Calculated properties

Compound, Case, Theory, Remark, Thermochemical reaction threshold ΔE(0 K) [eV]
the gas-phase ion-pair formation e⁻ + SiHCl2Br → SiHClBr⁺ + Cl⁻ + e⁻, -, PBE0-D3(BJ)//ωB97X-D3(BJ), not checked against measurements, 8.84
dissociation of an isolated BBr2I molecule into BBrI and Br⁻ upon capture of a free electron, -, B2GP-PLYP-D3(BJ)//ωB97X-D3(BJ), not checked against measurements, 0.93
the gas-phase dissociative electron attachment e⁻ + SeOCl → SeO + Cl⁻, -, r²SCAN-D4//ωB97X-D3(BJ), not checked against measurements, -1.17
gas-phase ion-pair formation e⁻ + HfCpBr3 → HfBr3⁺ + Cp⁻ + e⁻, -, r²SCAN-D4//ωB97X-D3(BJ), not checked against measurements, 10.21
polar dissociation of an isolated Al(SiCl3)Cl2 molecule to AlCl2⁺ and SiCl3⁻ by electron impact, -, B2GP-PLYP-D3(BJ)//ωB97X-D3(BJ), not checked against measurements, 7.95
gas-phase dissociative ionization e⁻ + InH(OMe)2 → In(OMe)2⁺ + H + 2 e⁻, -, CCSD(T)//ωB97X-D3(BJ), not checked against measurements, 10.32
dissociation of an isolated WF2Cl4 molecule into WFCl4 and F⁻ upon capture of a free electron, -, B2GP-PLYP-D3(BJ)//ωB97X-D3(BJ), not checked against measurements, 0.65
gas-phase CO⁺ formation via e⁻ + RuI2(CO)2 → RuI2(CO) + CO⁺ + 2e⁻, -, r²SCAN-D4//ωB97X-D3(BJ), not checked against measurements, 15.88
ion-pair production in the gas phase (e + MoSF3 → MoSF2⁺ + F⁻ + e), -, ωB97M-V//ωB97X-D3(BJ), not checked against measurements, 10.25
gas-phase dissociative electron attachment e⁻ + HfCp2Cl2 → HfCpCl2 + Cp⁻, -, PBE0-D3(BJ)//ωB97X-D3(BJ), not checked against measurements, 2.14
"e + Be(OH)2 → OH + Be(OH)+ + 2e (dissociative ionization, gas phase)", -, PBE0-D3(BJ)//ωB97X-D3(BJ), not checked against measurements, 14.01
appearance of Cl⁺ from gaseous InCl2(OH) under electron impact (co-products: InCl(OH) + 2 e⁻), -, B2GP-PLYP-D3(BJ)//ωB97X-D3(BJ), not checked against measurements, 16.53
gas-phase dissociative ionization e⁻ + ZnEt(nPr) → Zn(nPr)⁺ + C2H5 + 2 e⁻, -, CCSD(T)//ωB97X-D3(BJ), not checked against measurements, 9.75
gas-phase ion-pair formation e⁻ + AlMe(OH2) → Al(OH2)⁺ + CH3⁻ + e⁻, -, ωB97M-V//ωB97X-D3(BJ), not checked against measurements, 7.86
Te(SH)⁺ + Cl + 2e⁻ channel in electron ionization of gaseous TeCl(SH), -, PBE0-D3(BJ)//ωB97X-D3(BJ), not checked against measurements; a ground state's spin is unsure, 11.11
gas-phase C2H4⁺ formation via e⁻ + NiCl2(C2H4) → NiCl2 + C2H4⁺ + 2e⁻, -, B2GP-PLYP-D3(BJ)//ωB97X-D3(BJ), not checked against measurements, 10.89
F-loss channel forming CFICF⁻ in DEA to gaseous C2F3I, parent molecule: trifluoroiodoethylene, PBE0-D3(BJ)//ωB97X-D3(BJ), not checked against measurements, 2.79
the gas-phase dissociative ionization e⁻ + AlF(OH) → AlF⁺ + OH + 2 e⁻, -, r²SCAN-D4//ωB97X-D3(BJ), not checked against measurements, 12.92
the gas-phase dissociative electron attachment e⁻ + GeCl(OH) → Ge(OH) + Cl⁻, -, ωB97M-V//ωB97X-D3(BJ), not checked against measurements, 0.72
gas-phase dissociative electron attachment e⁻ + YEtCl2 → YEtCl⁻ + Cl, -, PBE0-D3(BJ)//ωB97X-D3(BJ), not checked against measurements, 4.38
appearance of Br⁺ from gaseous MoBr2(CO) under electron impact (co-products: MoBr(CO) + 2 e⁻), -, ωB97M-V//ωB97X-D3(BJ), not checked against measurements, 14.66
gas-phase dissociative ionization e⁻ + Si(NMe2)2(OiPr) → Si(NMe2)(OiPr) + NMe2⁺ + 2 e⁻, -, PBE0-D3(BJ)//ωB97X-D3(BJ), "not checked against measurements; a ground state's spin is unsure; the ion is taken intact, though it has a lower isomer", 10.60
electron-induced dipolar dissociation (DD) of an isolated Si(SiCl3) molecule into Si⁺ and [SiCl3]⁻, -, r²SCAN-D4//ωB97X-D3(BJ), not checked against measurements, 8.31
gas-phase dissociative ionization e⁻ + Hf(NEtMe)4 → Hf(NEtMe)3⁺ (rearranged) + NEtMe + 2 e⁻, -, r²SCAN-D4//ωB97X-D3(BJ), not checked against measurements, 8.63